{"formula": "MgZrFe4", "sg": "No. 216", "xc": "DFT-r2SCAN", "site moments (Mg) [μB]": -0.18, "site moments (Zr) [μB]": -0.77, "site moments (Fe) [μB]": 2.51}
{"formula": "CaAgMnCl6", "sg": "No. 163", "xc": "r2SCAN+U", "site moments (Ag) [μB]": -0.20, "site moments (Mn) [μB]": 4.18, "site moments (Cl) [μB]": -0.04}
{"formula": "Sc6Ga2N", "sg": "No. 225", "xc": "DFT-r2SCAN", "site moments (Sc) [μB]": 0.08}
{"formula": "Sc3CrS6", "sg": "No. 148", "xc": "DFT-r2SCAN", "site moments (Cr) [μB]": 2.72}
{"formula": "RuPt4", "sg": "I4/m", "xc": "DFT-r2SCAN", "site moments (Ru) [μB]": 0.49, "site moments (Pt) [μB]": 0.06}
{"formula": "MnF5", "sg": "No. 57", "xc": "r2SCAN+U+rVV10", "site moments (Mn) [μB]": 1.81}
{"formula": "Sr2UPuN4", "sg": "No. 10", "xc": "DFT-r2SCAN", "site moments (U) [μB]": 1.04, "site moments (Pu) [μB]": 4.20}
{"formula": "Ca2La6CoRu", "sg": "No. 225", "xc": "DFT-r2SCAN", "site moments (Co) [μB]": -0.30, "site moments (Ru) [μB]": 0.06}
{"formula": "RhPd3", "sg": "Pm-3m", "xc": "DFT-r2SCAN", "site moments (Rh) [μB]": 1.20, "site moments (Pd) [μB]": 0.46}
{"formula": "Sr3SnRuO7", "sg": "I4mm", "xc": "DFT-r2SCAN", "site moments (Ru) [μB]": 1.16}
{"formula": "CaGaNpCl6", "sg": "P-31c", "xc": "r2SCAN+U", "site moments (Np) [μB]": 3.70}
{"formula": "β-potassium tetrafluoroargentate(II)", "xc": "DFT-r2SCAN", "site moments (Ag) [μB]": 0.56}
{"formula": "TiFe3C", "sg": "No. 221", "xc": "DFT-r2SCAN", "site moments (Ti) [μB]": -0.48}
{"formula": "Mn2Ni3As", "sg": "No. 166", "xc": "DFT-r2SCAN", "site moments (Mn) [μB]": 3.98, "site moments (Ni) [μB]": 0.50}
{"formula": "ZrFe4Sb", "sg": "No. 216", "xc": "DFT-r2SCAN", "site moments (Zr) [μB]": -0.75, "site moments (Fe) [μB]": 2.67}
{"formula": "Cu3NiS4", "sg": "I-42m", "xc": "DFT-r2SCAN", "site moments (Ni) [μB]": 1.04, "site moments (S) [μB]": 0.06}
{"formula": "ScTa3Mn8", "sg": "Cm", "xc": "DFT-r2SCAN", "site moments (Sc) [μB]": -0.09}
{"formula": "KMnIrP2", "sg": "No. 119", "xc": "DFT-r2SCAN", "site moments (Mn) [μB]": 2.59, "site moments (Ir) [μB]": -0.28, "site moments (P) [μB]": -0.13}
{"formula": "Fe2Ni5Si", "sg": "No. 55", "xc": "DFT-r2SCAN", "site moments (Fe) [μB]": 3.10}
{"formula": "Na2Cu(OH)4", "sg": "Pna21", "xc": "r2SCAN+U", "site moments (Cu) [μB]": 0.70}
{"formula": "Cs2RbWF6", "sg": "No. 225", "xc": "r2SCAN+U", "site moments (W) [μB]": 1.50, "site moments (F) [μB]": 0.04}
{"formula": "ScHf5Fe4", "sg": "No. 123", "xc": "DFT-r2SCAN", "site moments (Sc) [μB]": 0.69}
{"formula": "Rb2Cu(SO4)2·6H2O", "sg": "P21/c", "xc": "r2SCAN+U", "site moments (Cu) [μB]": 0.78}
{"formula": "NaInNpCl6", "sg": "No. 163", "xc": "r2SCAN+U", "site moments (Np) [μB]": 2.89}
{"formula": "CeCu2NpO2Se2", "sg": "No. 99", "xc": "DFT-r2SCAN", "site moments (Ce) [μB]": -0.91}
{"formula": "NaNiPu2S4", "sg": "No. 63", "xc": "DFT-r2SCAN", "site moments (Ni) [μB]": -0.83, "site moments (Pu) [μB]": 4.64}
{"formula": "TiCo2Pt", "sg": "No. 123", "xc": "DFT-r2SCAN", "site moments (Ti) [μB]": -0.59, "site moments (Co) [μB]": 1.44}
{"formula": "CrFe2Pt", "sg": "No. 123", "xc": "DFT-r2SCAN", "site moments (Cr) [μB]": -3.21, "site moments (Fe) [μB]": 2.79, "site moments (Pt) [μB]": 0.08}
{"formula": "Ca4GeBr5", "sg": "No. 12", "xc": "r2SCAN+rVV10", "site moments (Ge) [μB]": 0.06}
{"formula": "HfCo4In", "sg": "F-43m", "xc": "DFT-r2SCAN", "site moments (Hf) [μB]": -0.31, "site moments (Co) [μB]": 1.82}
{"formula": "Mn3PdP2", "sg": "No. 26", "xc": "DFT-r2SCAN", "site moments (Pd) [μB]": 0.10}
{"formula": "FrUF6", "sg": "No. 148", "xc": "r2SCAN+U", "site moments (U) [μB]": 0.88}